Computed values

* pseudocubic Si3P4 (P-43m, No. 215), silicon vacancy (VSi), growth conditions most conducive to defect formation: r²SCAN with HSE06 band edges (remark: further charges may be stable) defect formation energy E^f for a mid-gap Fermi level 1.56 eV
* tetragonal BaSr3Ti4O12 (P4/mmm, No. 123), oxygen vacancy (VO), Wyckoff site 2h, x = 0.5, y = 0.5, z = 0.25, growth conditions giving the lowest defect formation energy: r²SCAN with HSE06 band edges (remark: further charges may be stable; By its imaginary polar vibration the perfect crystal would distort at 0 K, and these numbers are for the undistorted form) defect formation energy E^f for a mid-gap Fermi level -3.30 eV
* orthorhombic perovskite lanthanum gallium oxide, antisite lanthanum on the gallium sublattice (LaGa), growth conditions most conducive to defect formation: r²SCAN with HSE06 band edges defect formation energy E^f for a mid-gap Fermi level 3.77 eV
* orthorhombic CaGaO(BO3) (Ccc2, No. 37), beryllium substituting for boron (BeB), growth conditions most conducive to defect formation: r²SCAN with HSE06 band edges defect formation energy E^f for a mid-gap Fermi level 1.42 eV
* Ag2W2O7 (P-1), interstitial O, in equilibrium with the phases into which the crystal would decompose: r²SCAN with HSE06 band edges defect formation energy E^f for a mid-gap Fermi level 1.80 eV
* orthorhombic C2A (Fmmm, No. 69), aluminum vacancy (VAl), 8g site at (0.32, 0, 0), under growth conditions most favorable to the defect: r²SCAN with HSE06 band edges defect formation energy E^f for a mid-gap Fermi level 0.36 eV
* cubic SiAs4Se8 (F-43m, No. 216), arsenic vacancy (VAs), growth conditions most conducive to defect formation: r²SCAN+rVV10 with HSE06 band edges (remark: further charges may be stable) defect formation energy E^f for a mid-gap Fermi level 0.84 eV
* monoclinic copper germanium sulphide, copper vacancy (VCu), 4a (0, 0.08, 0), allowed μ_i giving the lowest defect ΔH_f: r²SCAN with HSE06 band edges defect formation energy E^f for a mid-gap Fermi level 0.27 eV